DFT results

1. CrGe2F6 (space group P-1): r²SCAN+rVV10 maximum site-projected spin moment 3.748 μB
2. MnV5B8 (space group C2), -1.5% (100) biaxial strain: rVV10 (remark: doubtful) maximum site-projected spin moment 0.025 μB
3. ordered MnS0.5Te0.5 (space group Pmc2_1): HSE maximum site-projected spin moment 4.529 μB
4. MnTiF6 (space group P-1), -3% biaxial strain in the (010) plane: HLE16 maximum site-projected spin moment 4.721 μB
5. gamma-MnS, pressurized to 4.5 GPa: HSE (remark: not the ground state) maximum site-projected spin moment 4.477 μB [experiment: MnS (wurtzite, P63mc) at ambient pressure: ordered moment = 5 μB (for Mn)]
6. Cs2FeF6 (space group P-3m1), AFM, alternating (0001) planes: LDA maximum site-projected spin moment 1.804 μB
7. CrBO4 (space group I-4): WC maximum site-projected spin moment 0.945 μB
8. MnCoSn2 (space group P6/mmm), spins up-up-down: v2-sregTM maximum site-projected spin moment 2.529 μB
9. CsCr5Te8 (space group C2/m), pressurized to 0.5 GPa: HSE maximum site-projected spin moment 3.415 μB
10. Cs2MnF5 (space group P4/mmm), +0.5% (001) biaxial strain: GGA-PBEsol (remark: not the ground state) maximum site-projected spin moment 3.643 μB, magnetocrystalline anisotropy energy E_MCA (positive favors an easy axis) 0.130 meV per atom, Ku 0.981 MJ/m³, orbital moment of the most magnetic element -0.033 μB, elastic strain energy -0.114 meV per atom, half-trace of the in-plane stress tensor (compression negative) 0.179 GPa
11. FeGaO4 (space group I41md), -0.8% biaxial strain in the (001) plane: HSE12s maximum site-projected spin moment 3.092 μB
12. CoFCl (space group P2_1/m), AFM ↑↓↑↓: rev-vdW-DF2 maximum site-projected spin moment 2.401 μB, E − E(parallel-spin start) 175.9 meV per Co atom